Computed values

compound	space group	system	functional	remark	result
Ge$_{3}$SeTe$_{2}$	Immm	-	r2SCAN	-	volume 25.1 Å³ per atom
Ag2AuTlTiTe4	#111	-	PBEsol	-	lowest optical phonon at the zone centre (negative if imaginary) 31.37 cm⁻¹
MgBeSn$_{2}$As$_{4}$	I$\bar{4}$	-	LDA	doubtful: it includes the strain energy of another functional's geometry	energy of formation -0.20 eV per atom
Nb2Ta3	C2/m	on the lattice of Nb2Mo3	mBEEF	-	density of states within about 0.2 eV of the Fermi level 1.250 states/eV per atom
ordered Ga$_{0.5}$Al$_{0.5}$As$_{0.25}$Sb$_{0.75}$	P3m1	-	PBEsol	-	lowest optical phonon at the zone centre (negative if imaginary) 38.10 cm⁻¹; lattice thermal conductivity across the c axis at 300 K 18.39 W/(m K)
CsLi2TaS4	I-42m	-	PET-MAD-S 1.6 (machine-learned potential)	-	bulk modulus 26 GPa
SrMgAsH	P3m1	-	HSE06	-	calculated smallest direct gap 3.010 eV
HfTi$_{2}$Fe	Immm	-	MACE-MPA-0 (machine-learned potential)	without LO-TO splitting	top optical phonon 228 cm⁻¹
HfNiSi$_{4}$	R$\bar{3}$m	at the lattice parameters of TiNiSi$_{4}$	MS0	doubtful: the average over energy may be far from the value at the Fermi level itself, and can even change the other way	density of states within about 0.2 eV of the Fermi level 0.271 states/eV per atom
NaPtO$_{6}$I	P312	-	HSE06	-	calculated band gap 3.76 eV
Ge9C	R3m	-0.8% uniaxial strain along [0001]	PBEsol	-	calculated band gap 0.00 eV
HfCoAl5	P4/mmm	-	r2SCAN	-	energy of formation -0.45 eV per atom